First-principles data

ScPd4InGa2 (P4/mmm) / OFR2 / N(E) within ~0.2 eV of E$_F$: 0.444 states/eV per atom
RuRh3 (P4/mmm) / DFT (r2SCAN) / N(E) within ~0.2 eV of E$_F$: 1.193 states/eV per atom / mean carrier speed at the Fermi energy: 4.979 10⁵ m/s / orientationally averaged unscreened plasma frequency: 9.033 eV / in-plane Drude plasma frequency: 9.288 eV / free-carrier plasma energy in the c direction: 8.501 eV / ρ$_{0λ}$ averaged over transport directions: 3.820 10⁻¹⁶ Ω m²
TiNi (Pnma, orthorhombic), keeping the TiIr lattice / vdW-DF-cx (remark: doubtful: the average over energy may be far from the value at the Fermi level itself, and can even change the other way) / N(E) within ~0.2 eV of E$_F$: 1.059 states/eV per atom
NaAuZn$_2$Sn (I4mm, tetragonal) / hybrid DFT (HSE06) / N(E) within ~0.2 eV of E$_F$: 0.386 states/eV per atom
Y$_2$Au$_2$Zn (Cmmm, orthorhombic) / WC / N(E) within ~0.2 eV of E$_F$: 0.779 states/eV per atom
TiNi2P2 (I4/mmm), on the lattice of ScNi2P2 / DFT (LDA) / N(E) within ~0.2 eV of E$_F$: 0.482 states/eV per atom
Ti$_2$Pt (I4/mmm, tetragonal) / DFT (LDA) / N(E) within ~0.2 eV of E$_F$: 0.631 states/eV per atom / mean carrier speed at the Fermi energy: 4.484 10⁵ m/s
HfTi$_2$Cu$_3$ (P$\bar{3}$m1, trigonal), keeping the HfTi$_2$Zn$_3$ lattice / hybrid DFT (HSE06) / N(E) within ~0.2 eV of E$_F$: 0.436 states/eV per atom / spin polarization near the Fermi level: -9.85 % / largest single-site spin moment (m$_{max}$): 1.106 Bohr magnetons
CrB-type ScSi (Cmcm), at 7.5 GPa / HSEsol / N(E) within ~0.2 eV of E$_F$: 0.377 states/eV per atom / mean carrier speed at the Fermi energy: 5.956 10⁵ m/s
Sc3Al4Ge2 (P-62m), on the lattice of Y3Al4Ge2 / LAK / N(E) within ~0.2 eV of E$_F$: 0.563 states/eV per atom
HfNbAg (P4/nmm, tetragonal) / BLYP / N(E) within ~0.2 eV of E$_F$: 0.845 states/eV per atom
Ta$_4$ZnGeC$_2$ (P$\bar{6}$m2, hexagonal) / HSEsol / N(E) within ~0.2 eV of E$_F$: 0.326 states/eV per atom
Ca$_3$GaO (Pm$\bar{3}$m, cubic) / TPSS / N(E) within ~0.2 eV of E$_F$: 0.707 states/eV per atom
Li$_6$InSn (P$\bar{6}$m2, hexagonal) / DFT-PBEsol / N(E) within ~0.2 eV of E$_F$: 0.406 states/eV per atom
HfAuIn (Cmcm) / optB86b-vdW / N(E) within ~0.2 eV of E$_F$: 0.412 states/eV per atom
AgBrCl (P2$_1$/m, monoclinic) / rev-vdW-DF2 / N(E) within ~0.2 eV of E$_F$: 0.715 states/eV per atom